- vapor-phase conversion of Ga(CH$_{3}$)$_{3}$ and NH$_{2}$ into Ga(CH$_{2}$)(CH$_{3}$)$_{2}$ and NH$_{3}$ by an abstraction mechanism: r²SCAN-D4//ωB97X-D3(BJ) (remark: the same calculation in ωB97M-V missed its lab check on activation energies) enthalpy barrier at 298 K with respect to the free reactants on the doublet potential energy surface -8.5 kJ mol⁻¹
- 2H-MoS2 (P63/mmc), N on S's site next to a vacancy of S, 2H polytype, at the measured lattice, charge 0, Cs but nearly C3v symmetry, local vibrational mode: the 2nd highest of 3: DFT-PBEsol harmonic vibrational frequency 679 cm-1
- amorphous HfO$_{2}$ film on amorphous InGaZnO$_{4}$, Ga atom (bonded to 5 O at 1.88 to 2.05 Å; 2.4 Å from the defect's centre; 2.6 Å into the amorphous InGaZnO4 from the interface) at an O vacancy (charge +2; 0.9 Å into the amorphous InGaZnO4 from the interface) in a stack: PBEsol ΔSCF on HSE06 geometries (remark: atoms' shifts narrowly missed their lab check; one small model of the interface; includes a wider rearrangement of the stack) XPS binding-energy shift of Ga 2p from the same atom's defect-free value 0.51 eV, initial-state term of ΔE$_{B}$(Ga 2p) relative to the same atom in the defect-free model 0.56 eV, ΔE$_{B}$^final(Ga 2p), screening term only, vs. the same atom without the defect -0.05 eV
- substitutionally Ti-doped Zn$_{2}$SnO$_{4}$ (P$_{4122}$) (12.5% of Zn sites, 3.1×10²¹ cm⁻³), periodic array of neutral dopants, site beside 6 O, at the undoped r2SCAN lattice, no spin-orbit coupling: DFT-r2SCAN (remark: not checked against measurements; the valence band edge is ill-defined) mean energy of the second-lowest majority-spin titanium d level in the conduction band above the valence band maximum 3.85 eV, lower band edge of the next-to-lowest majority-spin Ti d level inside the conduction band, above E$_{V}$ 3.69 eV, top of the second-lowest majority-spin Ti d level in the conduction band above the valence band edge 3.93 eV, fractional occupancy of the second-lowest Ti d-derived level in the conduction band, majority spin 11 %, share on Ti of the second-lowest majority-spin Ti d level in the conduction band 78 %
- O vacancy plus H close to the interface between HfO$_{2}$ and the (0001) face of GaN, 0.8 Å into the amorphous HfO2 from interface 1, the Ga face, (0001), of GaN against HfO2: DFT-r2SCAN (remark: one site in one model; one charge is only metastable; includes a wider rearrangement of the stack; the same calculation in HSE06 missed its lab check) thermodynamic charge-state transition energy (+1/0) from the valence band top of GaN 3.78 eV
- W(110)-(2×1) with 0.5 ML of O in threefold hollow sites, surface W atom (bonded to H, O and 10 W, and to S of the adsorbate; 1.1 Å below the adsorbate-free surface's top heavy atom) beside the adsorbed product of the step H2S → SH* + H* (H2S dissociates at a bond to H), coverage 0.88 per nm²: PBEsol ΔSCF on r²SCAN+rVV10 geometries (remark: its lab check passed, but had no case like this; the product may have lower forms) W 4f7/2 BE (vs. E$_{F}$, one-point calibration to experiment) 31.67 eV, W 4f7/2 binding energy shift relative to the substrate peak 0.28 eV
- ZrSi$_{2}$ (zirconium disilicide) (Cmcm), oxygen trapped by the silicon vacancy, the lowest of the inequivalent Si sites: DFT-r2SCAN (remark: not checked against measurements) base-10 logarithm of the number of vacancies per host atom needed to bind half of the oxygen atoms at 100 °C -15.5, base-10 logarithm of the number of vacancies per host atom needed to bind half of the oxygen atoms at 400 °C -8.8, base-10 logarithm of the number of vacancies per host atom needed to bind half of the oxygen atoms at 800 °C -5.7
- Si$_{3}$H$_{8}$* → SiH$_{3}$SiHSiH$_{3}$* + H* on I-precovered, Si-terminated tetragonal MoSi$_{2}$(112) (5.6 I/nm²), 1.24 nm² cell: harmonic transition-state theory on rev-vdW-DF2 (remark: this method missed its lab check on clean surfaces' barriers; the surface itself rearranges; the layer rearranges into a higher form than its reference, and a lower one may exist; the barrier may be far too high, as the path may not begin at the reactant's lowest pose; the search may have missed a lower arrangement of the layer) log₁₀(k_−1/s⁻¹), reverse step, per site with θ = 1 for each reacting adsorbate, T = 300 °C 2.9
- RuAl(110)/Pca2_1-Hf$_{0.5}$Zr$_{0.5}$O$_{2}$(001)/RuAl(110) heterostructure under short-circuit boundary conditions, 8 cation planes thick, ordered alloy, CsCl-type RuAl strained to fit the film, abrupt single-domain model, polarization counted from cubic fluorite, with 1/2 F added for each outermost cation at its top interface: LDA on r²SCAN+rVV10 geometries (remark: not checked against measurements) change in mean electron barrier of both interfaces on polarization reversal (P$_{up}$ − P$_{down}$) 0.26 eV, up-polarity energy with respect to down polarity -0.36 J/m^2
- HCO adsorbed on Rh(111) precovered with 3.0 PF3 per nm², 1.01 nm² cell: rev-vdW-DF2 (remark: this method missed its lab check on clean surfaces) E$_{f}$ [CH$_{4}$(g)/H$_{2}$O(g)/H$_{2}$(g) reference] 1.19 eV
- N out-diffusion at the Ru(10$\bar{1}$1) surface, 1.5 N atoms/nm², from its most stable site 2.15 to 4.3 Å deep to that up to 2.15 Å deep: r²SCAN+rVV10 on rescaled rev-vdW-DF2 geometries (remark: the same calculation in rev-vdW-DF2 missed its lab check) overall electronic energy barrier (w/o ZPVE) 1.25 eV
- clean Al(111) surface, Si atom (bonded to 2 H and 2 I, and to Al of the surface) of intact adsorbed SiH2I2, coverage 0.91 per nm²: PBEsol ΔSCF on r²SCAN+rVV10 geometries (remark: not checked against measurements) E$_{B}$(Si 2p3/2) + Φ(adsorbate-free surface) − E$_{B}$(Si 2p3/2, Si bonded to 2 H and 2 I in SiH$_{2}$I$_{2}$ gas) -3.82 eV
- NMe3 adsorbed on Si(111), with one H on each top Si atom, coverage 0.87 per nm², intact: rev-vdW-DF2//r²SCAN+rVV10 (remark: not checked against measurements) adsorbate binding energy E$_{b}$ (more negative = stronger binding) -0.31 eV
- amorphous indium zinc oxide with an atomic In:Zn ratio of 1:1, O atom (bonded to 2 In and 1 Zn; 3.12 Å from the defect) at an O vacancy with one H 3.4 Å away (charge -1; as H on metal; the missing O was bonded to 3 In and 1 Zn; the metals nearest to the vacant site are Zn at 1.6 Å, In at 1.9 Å, In at 1.9 Å, In at 2.8 Å and In at 3.4 Å): DFT-r2SCAN (remark: not checked against measurements; a learned potential made the glass; it may ionize in a larger cell; metals trap two of the electrons, and in HSE06 such forms are almost never as stable as charge +1; without the cell's charged background, about 0.2 eV higher per unit of positive charge; with the core hole its sign may differ) ΔE$_{B}$(O 1s, initial state) with respect to the pristine-film O average -0.43 eV, initial-state O 1s core-level binding energy shift relative to the same atom in the defect-free structure -0.13 eV
- α-aluminum oxide (R$\bar{3}$c), pair made of Hf replacing Al and a vacancy on the Al sublattice (Hf$_{\mathrm{Al}}$–V$_{\mathrm{Al}}$), charge +1, spin 3/2, about C1 symmetry, nucleus: O with 4 Al at 1.88 to 2.05 Å, 5.12 Å from the atom with the most spin: DD-PBE0 on HSE06 geometries (remark: the ground state is unsure) a$_{iso}$(¹⁷O) -11.3 MHz, ¹⁷O anisotropic hfi parameter (A∥ − a)/2 -10.2 MHz, nuclear quadrupole coupling constant of ¹⁷O -1.27 MHz, net unpaired spin inside the atomic Voronoi polyhedron 0.173 electrons
- wurtzite gallium nitride, pair made of S replacing N and a vacancy on the Ga sublattice (S$_{\mathrm{N}}$–V$_{\mathrm{Ga}}$), charge 0, spin 1, about C1 symmetry: r²SCAN on HSE06 geometries N↑ − N↓ summed over all Ga atoms -0.02 electrons, N↑ − N↓ summed over all N atoms 1.97 electrons, N↑ − N↓ summed over all S atoms 0.06 electrons